ordered In0.5Al1.5O3 (space group R3), Sn-on-Al substitution (site 3 of 3), 1 in 12 | PET-OMat-S (machine-learned potential) | substitution energy: 5.48 eV
CsOs2O6 (space group I41/amd), N substituting for O, 1 in 24 | DFT (PBEsol) | N(E) within ~0.4 eV of EF: 0.523 states/eV per atom
VCo3N (space group P4/mmm) | DFT (PBEsol) | N(E) within ~0.4 eV of EF: 1.193 states/eV per atom | electron spin polarization in an energy window around EF: -26.61 %
HfSnTe3S (space group Pm), two-dimensional structure, 2 layers | PBE+D3(BJ) (remark: doubtful) | WF: 5.31 eV
MgCdZnO3 (space group Cmc21), N-on-O substitution (next to 1 Cd, 1 Mg and 2 Zn), 8.33% N | DFT (PBE) | theoretical largest gap near EF: 0.355 eV | theoretical energy of the lowest unoccupied state relative to the highest occupied state: 0.000 eV
ordered Hf0.5ZrTi0.5N (space group Amm2), neutral missing Ti atom, 24-atom cell, from the pure elements | MACE-MPA-0 (machine-learned potential) | defect formation energy: 3.10 eV
InAl4P3As2 (space group Imm2) | DFT (PBEsol) (remark: without LO-TO splitting) | ω_max(Γ): 438 1/cm
aluminum orthoniobate (space group Cmc21) | r2SCAN meta-GGA | me*: 2.40 m_e
(010)-oriented TaVO5 surface (space group P21/m), 7.5 Å film | PET-OMAD-S (machine-learned potential) | surface energy: 0.56 J/m^2
(010)-oriented ordered Hf0.5Ti0.5Si surface (space group Pmc21), 15.4 Å film | DFT (PBE) | N(E) within ~0.2 eV of EF: 0.608 states/eV per atom
(0001)-oriented ScCd3 surface (space group P63/mmc), 7.4 Å film | SevenNet-0 (machine-learned potential) | surface energy: 0.67 J/m^2
MnPtSb (space group F-43m), (110) surface, 6.5 Å film | DFT (PBEsol) (remark: doubtful) | N(E) within ~0.2 eV of EF: 0.327 states/eV per atom | electron spin polarization in an energy window around EF: 40.98 %